First-principles data

Crystal  Case  Theory  Remark  Result
(0001) face of 4H-SiC with each surface silicon capped by a single hydrogen atom  band of the bend of SiH bonded to three C (10 modes per cell) at the reacting site before the step Si-H* + Hf(NMe2)4 → Si-Hf(NMe2)3* + HNMe2, in-plane cell area of 1.0 nm²  rev-vdW-DF2  -  intensity-weighted mean harmonic frequency 756 cm-1
substitutionally Sb-doped Zn₂SnO₄ (P₄₁₂₂) (12.5% of Zn sites, 3.1×10²¹ cm⁻³)  periodic neutral impurity centers of point group 2, first coordination shell of 4 O, pristine r2SCAN lattice vectors, non-SOC calculation  HSE06 on r2SCAN geometries  not checked against measurements; its carriers are neither clearly free nor bound  mean energy of the Sb p level in the conduction band above the valence band edge 6.30 eV; bottom of the Sb p level in the conduction band (above the valence band edge) 5.72 eV; top of the Sb-p-derived conduction-band states above the valence band maximum 7.00 eV; occupation of the Sb p level in the conduction band 0.0 %; share on Sb of the Sb p level in the conduction band 39 %